AgAl5 (space group R-3m) by revTPSS => volume per atom 16.1 Å³/atom
sulvanite-type Cu3VTe4 (space group P-43m), (311) surface by r2SCAN (remark: may be polar) => surface formation energy 0.53 J m⁻²
ZrPtBe (space group Pnma) by r2SCAN => net magnetization 0.00 Bohr magnetons per atom
Sr2CeO4(0 0 1) (space group Pbca) by r2SCAN => E_vac − E_VBM 4.13 eV
K2HfReO6 (space group P-6m2) by r²SCAN+rVV10 => net magnetization 0.00 Bohr magnetons per atom
D03 LaMg3 by r2SCAN => modulus of rigidity 29 GPa, Young's modulus E 70 GPa
Ni7VO8 (space group Fm-3m) by r²SCAN+U => volume per atom 9.3 Å³/atom
MgBeSiTe4 (space group P222), temperature: 300 by Boltzmann equation in PET-MAD, on a structure that the potential relaxed and DFT didn't => coherence (tunnelling) conductivity normalised to total κ_L at 300 K (BTE, MLIP force constants) 1.00 %, τ_4ph⁻¹/τ_tot⁻¹ for heat-carrying phonons at T = 300 K (machine-learned potential, Boltzmann equation) 8.0 %, MLIP-BTE mean free path Λ_50 at 50% thermal conductivity accumulation at 300 K 63.2 nm, a-axis lattice thermal conductivity at 300 K (BTE, machine-learned potential) 9.31 W/mK, κ_L along b at 300 K (BTE, MLIP) 9.38 W/mK, κ_L along c at 300 K (MLIP-BTE) 4.52 W/mK
MgPt3O6 (space group R3) by HSE06 (remark: the magnetic order is undecided) => site magnetic moment (max.) 1.15 μ_B, magnetic polarization J 0.00 T, energy by which FM order is favored over the best competing order -1 meV per magnetic atom
ZrBr2 (space group P63/mmc) by r2SCAN => ΔH_f -1.50 eV/atom; vs experimental value: ZrBr2 (phase not stated): formation enthalpy = -96.7 kcal/mol (298 K)
LiAl3Si6 (space group Pmma) by PBEsol => ΔH_f 0.02 eV/atom
RuIr4Te6Se4 (space group C2/m) by r²SCAN+rVV10 => net magnetization 0.00 Bohr magnetons per atom